First-principles data

Si0.5Ge0.5(100), with OH on each dimer's Si and H on its Ge, on alternate sides of the row, (dimethylamino)trimethylsilane adsorbed, 1.22 nm² cell by transition-state theory on optB88-vdW//r2SCAN+rVV10 (remark: not checked against measurements; one random arrangement of the alloy) => Arrhenius activation energy of molecular desorption (250 °C) 0.89 eV, log10 of the rate constant of molecular desorption in s⁻¹ (150 °C) 7.3, log10 of the rate constant of molecular desorption in s⁻¹ (250 °C) 9.4, log10 of the rate constant of molecular desorption in s⁻¹ (350 °C) 10.8, log10 of the rate constant of molecular desorption in s⁻¹ (450 °C) 11.7
clean (0001) surface of ruthenium, HfCl4 adsorbed on a full inhibitor layer of (dimethylamino)trimethylsilane (bound by SiMe3(NMe2) → SiC5H14N* + ½ H2; 1.9 per nm²), less one molecule per cell,, 1.57 nm² cell by transition-state theory on rev-vdW-DF2//r2SCAN+rVV10 (remark: not checked against measurements; with estimated vibrations) => Arrhenius activation energy of molecular desorption (250 °C) 2.61 eV, log10 of the rate constant of molecular desorption in s⁻¹ (150 °C) -13.5, log10 of the rate constant of molecular desorption in s⁻¹ (250 °C) -7.5, log10 of the rate constant of molecular desorption in s⁻¹ (350 °C) -3.5
non-crystalline Si3N4 with 4.3 surface NH2 and 4.3 surface NH per square nanometer, MoCl5 adsorbed on a full inhibitor layer of 1,2-ethanedithiol (bound by ethanedithiol + NH2* → C2H5S2* + NH3; 3.4 per nm²), less one molecule per cell,, 1.16 nm² cell by transition-state theory on optB88-vdW//r2SCAN+rVV10 (remark: not checked against measurements; one patch of a glass that a learned potential made; the reference layer relaxed to a lower form; the slab has a lower form; with estimated vibrations) => Arrhenius activation energy of molecular desorption (400 °C) 1.37 eV, log10 of the rate constant of molecular desorption in s⁻¹ (250 °C) 4.4, log10 of the rate constant of molecular desorption in s⁻¹ (400 °C) 7.4, log10 of the rate constant of molecular desorption in s⁻¹ (550 °C) 9.2
amorphous Al2O3 film surface with an areal OH density of 7.2/nm², diethyl disulfide adsorbed, 1.11 nm² cell by transition-state theory on optB88-vdW//r2SCAN+rVV10 (remark: not checked against measurements; one patch of a glass that a learned potential made; the slab has a lower form) => Arrhenius activation energy of molecular desorption (250 °C) 1.14 eV, log10 of the rate constant of molecular desorption in s⁻¹ (150 °C) 3.7, log10 of the rate constant of molecular desorption in s⁻¹ (250 °C) 6.3, log10 of the rate constant of molecular desorption in s⁻¹ (350 °C) 8.0, log10 of the rate constant of molecular desorption in s⁻¹ (450 °C) 9.3
amorphous SiO2 film surface with an areal OH density of 4.1/nm², bis(cyclopentadienyl)dihydridomolybdenum adsorbed on a full inhibitor layer of (dimethylamino)trimethylsilane (bound by SiMe3(NMe2) + H* → SiC3H9* + C2H7N; 2.8 per nm²), 1.45 nm² cell by transition-state theory on ωB97M-V//r2SCAN+rVV10 (remark: not checked against measurements; one patch of a glass that a learned potential made; the slab has a lower form; with estimated vibrations) => Arrhenius activation energy of molecular desorption (250 °C) 0.60 eV, log10 of the rate constant of molecular desorption in s⁻¹ (150 °C) 9.8, log10 of the rate constant of molecular desorption in s⁻¹ (250 °C) 11.2, log10 of the rate constant of molecular desorption in s⁻¹ (350 °C) 12.1
amorphous HfO2 film surface with an areal OH density of 6.7/nm², H2O adsorbed on a full inhibitor layer of 3-hexyne (bound by hexyne + H* → C6H11*; 2.5 per nm²), 1.19 nm² cell by transition-state theory on r2SCAN+rVV10 (remark: this method missed its lab check on layers' densities and losses; one patch of a glass that a learned potential made) => Arrhenius activation energy of molecular desorption (250 °C) 0.93 eV, log10 of the prefactor of molecular desorption in s⁻¹ (250 °C) 16.6, log10 of the rate constant of molecular desorption in s⁻¹ (150 °C) 5.5, log10 of the rate constant of molecular desorption in s⁻¹ (250 °C) 7.6, log10 of the rate constant of molecular desorption in s⁻¹ (350 °C) 9.0, log10 of the rate constant of molecular desorption in s⁻¹ (450 °C) 10.0
clean (110) surface of tungsten, (3-aminopropyl)triethoxysilane adsorbed, 1.13 nm² cell by transition-state theory on r2SCAN+rVV10 => Arrhenius activation energy of molecular desorption (250 °C) 2.86 eV, log10 of the prefactor of molecular desorption in s⁻¹ (250 °C) 21.2, log10 of the rate constant of molecular desorption in s⁻¹ (150 °C) -12.9, log10 of the rate constant of molecular desorption in s⁻¹ (250 °C) -6.3, log10 of the rate constant of molecular desorption in s⁻¹ (350 °C) -1.9, log10 of the rate constant of molecular desorption in s⁻¹ (450 °C) 1.2
clean TiN(100), WF6 adsorbed, 1.16 nm² cell by transition-state theory on optB88-vdW//r2SCAN+rVV10 (remark: not checked against measurements) => Arrhenius activation energy of molecular desorption (250 °C) 3.09 eV, log10 of the rate constant of molecular desorption in s⁻¹ (150 °C) -18.8, log10 of the rate constant of molecular desorption in s⁻¹ (250 °C) -11.7, log10 of the rate constant of molecular desorption in s⁻¹ (350 °C) -7.0, log10 of the rate constant of molecular desorption in s⁻¹ (450 °C) -3.5